DFT results

Calculations on the (110) surface plane of Hf-Pd-Ni compound HfPdNi (space group No. 107) (9.3 Å film) with v2-sregTM yield a computed band gap of 0.00 eV.
Calculations on MgAgO2 (space group Cmmm) with revTPSS yield a density of states within about 0.4 eV of the Fermi level of 0.267 states/eV per atom.